Simulation summary

Compound	System	Functional	Remark	Solute binding energy relative to a substitutional site in bulk NiSi, negative if bound [eV]
P on the Si site at the (011) twin boundary in MnP-type NiSi	on a Si site at a distance of 0.9 Å from the grain boundary plane, 1 solute atom per 0.66 nm² of boundary	DFT (r2SCAN)	not checked against measurements	-0.04